ZrTiCu(100) surface (I4mm), 9.2 Å film by PBEsol → surface energy per unit area 2.19 J/m^2
Nb6Mo5Co (Immm), (001) surface, 13.5 Å film by PBEsol → surface energy per unit area 2.96 J/m^2
Ag$_2$GeS$_3$(010) surface (Cc), 6.0 Å film by PBEsol → surface energy per unit area 0.38 J/m^2
BaY$_2$NiO$_5$(100) surface (Immm), 5.6 Å film by HSE06 (remark: not the ground state) → surface energy per unit area 1.37 J/m^2
CoNi2Te2 (Ibam), (010) surface, 5.2 Å film by PBEsol → surface energy per unit area 0.49 J/m^2
TaW2Mo4 (I4mm), (110) surface, 8.9 Å film by PBEsol → surface energy per unit area 3.25 J/m^2
RbAuBr$_4$(001) surface (P2$_1$/c), 4.4 Å film by mBEEF (remark: doubtful: it includes the strain energy of another functional's geometry) → surface energy per unit area 0.10 J/m^2
NiIn$_2$(010) surface (Fddd), 7.0 Å film by HSE06 (remark: doubtful: it includes the strain energy of another functional's geometry) → surface energy per unit area 0.83 J/m^2
BaPd$_2$Ga(11$\bar{2}$0) surface (R$\bar{3}$m), 8.8 Å film by r2SCAN → surface energy per unit area 0.86 J/m^2
NiBiTe(11$\bar{2}$0) surface (P3m1), 8.0 Å film by HSE06 (remark: doubtful: it includes the strain energy of another functional's geometry) → surface energy per unit area 0.58 J/m^2
DyNi2Si2 (I4/mmm), (100) surface, 3.9 Å film by PBEsol → surface energy per unit area 1.88 J/m^2
AlB$_5$N$_6$(100) surface (C2), 7.9 Å film by HSE06 → surface energy per unit area 2.30 J/m^2
Zr2GaC (R3m), (11-20) surface, 6.6 Å film by r²SCAN+SOC (remark: doubtful: it includes the strain energy of another functional's geometry) → surface energy per unit area 1.88 J/m^2
MgPb4S2Se3 (R3m), (11-20) surface, 8.3 Å film by HSE06 (remark: doubtful: the cells may differ in a second way, such as a distortion that only some of them made, so their differences needn't come from the stated change) → surface energy per unit area 0.21 J/m^2
In$_4$PAs$_2$Sb(100) surface (I$\bar{4}$2m), 12.3 Å film by HSE06 (remark: doubtful: it includes the strain energy of another functional's geometry) → surface energy per unit area 0.95 J/m^2
BaS2 (C2/c), (010) surface, 9.4 Å film by PET-OMAD-S (machine-learned potential) → surface energy per unit area 0.58 J/m^2